compound, system, functional, "change in the cell's outward dipole (at the transition state, from the surface before the step) [e Å]", Hirshfeld charge of the reacting Br atom (at the transition state) [e], Hirshfeld charge of the reacting H atom (at the transition state) [e], "change in the cell's outward dipole (with the products adsorbed, from the surface before the step) [e Å]"
H-terminated Si(100)-(2×1) (one H per dimer atom), "etch step (*Si)2SiBr2 + HBr(g) → (*Si)SiBr3 + *SiH (HBr breaking the Si-Si back bond; once the site has reacted with 1 HBr), simulation box with 1.18 nm² in-plane area", r2SCAN+rVV10, -0.25, -0.23, -0.06, -0.08